Computed values

LAK on r2SCAN geometries run on a-InGaZnO₄ model prepared by cooling at 3 K/ps, O atom (bonded to 1 In, 2 Ga and 1 Zn at 1.90 to 2.36 Å), quenched, defect-free, sample ID 5 (remark: such values missed their lab check; a learned potential made the glass) finished: C_Q(¹⁷O) = 4.57 MHz